Calculated properties

According to r2SCAN+SOC, monoclinic Ba3Zn4Ge2 (#12) (remark: doubtful: it includes the strain energy of another functional's geometry) has an E_form of -0.4 eV per atom.
According to PBEsol, tetragonal UOTe (#129) (remark: doubtful) has a density of states N(E) averaged over approximately EF ± 0.4 eV of 1.692 states/eV per atom and a spin polarization around the Fermi energy of 91.84 %.
According to r2SCAN, the neutral point defect Ga_P in trigonal Ga3AlPAs3 (#156) (32-atom supercell) has an average nearest-neighbor outward relaxation at the defect site of 0.070 angstrom and a displacement d_max of the most displaced host atom of 0.082 angstrom.
At the PBEsol level, the (100) surface plane of tetragonal Zr3TiN4 (#139) (6.7 Å thick) shows a surface energy σ of 1.5 J/m2.
At the LDA+U level, the (100) surface of Ti4CO5 (C2/m) (18.3 Å film) (remark: doubtful: it includes the strain energy of another functional's geometry) shows a surface energy σ of 0.9 J/m2.
At the LDA level, orthorhombic Pd4Ni2Ge2Si (#38) (remark: doubtful: it includes the strain energy of another functional's geometry) shows an E_form of -0.6 eV per atom.
According to HSE12s, the (010) surface plane of monoclinic CuGaSTe (#9) (12.0 Å thick) has an IP of 5.9 eV.
At the WC level, CmCd3O4 (Pm-3m) shows a magnetic moment per atom of 0.9 μ_B/atom.
According to r2SCAN+SOC, a neutral Sn interstitial in Au2CuSn4 (C2/m) (28-atom cell) has a density of states N(E) averaged over approximately EF ± 0.4 eV of 0.364 states/eV per atom.
At the r2SCAN level, the (11-20) surface plane of hexagonal BaCeN2 (#194) (3.6 Å thick) shows a calculated smallest valence-to-conduction band gap at the same k-point of 0.786 eV.
According to PBEsol+DMFT, the (001) surface plane of monoclinic Fe3Pt2Pd (#10) (13.0 Å thick) has a largest persistent d-electron local moment in the paramagnet of 2.852 μ_B and a largest unscreened (instantaneous) d-shell local moment of 2.984 μ_B.
According to r2SCAN+rVV10, the point defect P_As (next to 1 Ga and 3 In) in triclinic In5GaN4As2 (#1) (sublattice concentration 1/4) has a density of states N(E) averaged over approximately EF ± 0.4 eV of 0.057 states/eV per atom.
According to r2SCAN+D3(BJ), P substituting for Sn in antiperovskite Ca3SnO (Pm-3m) (1 in 8) has a calculated energy of the lowest unoccupied state relative to the highest occupied state of 0.000 eV.
According to PBEsol, the (11-20) surface of NiCuF6 (R-3) (12.2 Å film) has a calculated energy gap of 0.0 eV.
According to TPSS, the point defect Ir_Ru in trigonal SrRu2O6 (#162) (sublattice concentration 1/6) has a calculated energy of the lowest unoccupied state relative to the highest occupied state of 0.000 eV.
According to HSE06, a thin film exposing the (10-10) face of Mg3RhCu2In3 (about 13 Å thick, orientation given in the ordered crystal's axes, with mercury in place of the outermost indium) has a calculated energy gap of 0.0 eV.
According to r2SCAN, Mg substituting for Cd in CdSn2As2 (R-3m) (25% Mg) (remark: doubtful) has a lattice constant c of 25.80 angstrom.
According to HSE06, monoclinic Au4In4Te7Se (#8) has an E_form of -0.4 eV per atom.
According to WC, orthorhombic Ba3Pd2Ga2 (#71) (remark: doubtful: it includes the strain energy of another functional's geometry) has an E_form of -0.6 eV per atom.
According to r2SCAN+D3(BJ), the point defect As_S (site 4 of 4) in orthorhombic W2VReS8 (#25) (sublattice concentration 1/16) has a substitutional energy of 2.0 eV.
At the r2SCAN level, the (100) surface plane of tetragonal BeZn3Te4 (#121) (8.9 Å thick) shows a conduction band minimum below the vacuum level of 4.5 eV.
According to r2SCAN+SOC, the (100) surface plane of tetragonal Zr4TaC4 (#87) (14.5 Å thick) has a density of states N(E) averaged over approximately EF ± 0.2 eV of 0.448 states/eV per atom.
At the PBEsol level, triclinic RbSbS2 (#2) shows a calculated largest gap near EF of 1.528 eV and a calculated energy of the lowest unoccupied state relative to the highest occupied state of 1.528 eV.
According to r2SCAN, the neutral point defect v_As in trigonal CaLaPd2As2 (#164) (pure-element reservoirs, 24-atom supercell) has an E_f of 3.3 eV.
At the PBEsol level, Ca3AgGa3Sn2 (P-62m) shows a min. optical phonon freq. at Γ (imag. as negative) of 50.78 cm^-1.
At the r2SCAN level, trigonal Sc3Zn2Ga (#164) shows an E_form of -0.5 eV per atom.
At the optB88-vdW level, the (100) surface plane of tetragonal Zr4IrGa (#97) (16.5 Å thick) (remark: doubtful: it includes the strain energy of another functional's geometry) shows a surface energy σ of 2.1 J/m2.
At the PBEsol level, the neutral point defect Pt_Se in hexagonal La2PtSe (#194) (pure-element reservoirs, 32-atom supercell) shows an E_f of 2.3 eV.
According to HSE06, the (010) surface plane of orthorhombic Ti2N2S (#36) (11.8 Å thick) has a surface energy σ of 1.2 J/m2.
At the optPBE-vdW level, monoclinic V4CoRh5Pt2 (#12) shows a V/N of 14 Å^3/atom.
According to PBEsol, a thin film exposing the (010) face of La6AgIn5 (~8 Å thick ({110} of the parent cubic lattice)) has a WF of 3.4 eV.
At the r2SCAN+D3(BJ) level, a neutral Hf vacancy (site 3 of 4) in Hf4S3Se3Te2 (P3m1) (36-atom cell) shows a density of states N(E) averaged over approximately EF ± 0.4 eV of 0.102 states/eV per atom.